Calculated properties

## CoNiCu2 in P3m1
GGA-PBEsol results
single-crystal elastic constant C12: 161.6 GPa
single-crystal elastic constant C13: 112.4 GPa
single-crystal elastic constant C33: 349.9 GPa
single-crystal elastic constant C44: 62.81 GPa
largest atomic spin magnetic moment: 1.653 Bohr magnetons
νH: 0.324

## CdHgSSe in Pmn21, (100) slab, 10.6 Å film
LDA results
remark: doubtful: it includes the strain energy of another functional's geometry
specific surface energy: 0.33 J/m2

## Pd2Te2SeS in P21, (100) slab, 18.3 Å film
r²SCAN results
computed electronic band gap: 0.00 eV

## Ag3Au5Sn in Imm2
LDA results
remark: doubtful: it includes the strain energy of another functional's geometry
E_form: -0.04 eV atom⁻¹

## MnFeCoPd in P4mm
GAM results
remark: doubtful: it includes the strain energy of another functional's geometry
E_form: 0.07 eV atom⁻¹

## MgYLuNi9 in R3m
HSE results
computed electronic band gap: 0.00 eV

## BaAgP in P63/mmc, (11-20) surface, 4.4 Å film
r²SCAN results
specific surface energy: 0.74 J/m2

## SrGa4O7 in C2/c, Ti substituting for Ga (site 1 of 2), 1 in 8
r²SCAN results
computed widest gap in the density of states around EF: 3.563 eV
computed energy gap between occupied and unoccupied states: 0.000 eV

## Pt8Ni in I4/mmm, (100) slab, 8.2 Å film
GAM results
remark: doubtful
WF: 5.07 eV

## NbSn2Se5S in Cm
HSE06+D3(BJ) results
computed electronic band gap: 0.00 eV

## IrRh4Al5 in P4/mmm, (101) slab, 11.7 Å film
GGA-PBEsol results
DOS within ~0.2 eV of EF: 0.411 states/eV per atom

## RbNaCdO2 in C2/c
GGA-PBEsol results
bulk elastic modulus: 50 GPa

## LiZrCu2Au2 in Imm2
r²SCAN results
DOS within ~0.4 eV of EF: 0.540 states/eV per atom

## Ti5Mo5Ge3Si3 in Cm, neutral vacancy on the silicon sublattice (V_Si) (next to 1 Ge, 5 Mo and 3 Ti), 32-atom cell
LDA results
DOS within ~0.4 eV of EF: 0.597 states/eV per atom

## Hg2SnGeAs4 in I-4
r²SCAN results
average volume per atom: 27.0 Å3/atom

## GdCo2Ge2 in I4/mmm, neutral vacancy on the cobalt sublattice (V_Co), 30-atom cell
GGA-PBEsol results
average displacement of first-nearest-neighbor atoms away from the defect site: -0.239 angstrom
largest host-atom relaxation distance: 0.244 angstrom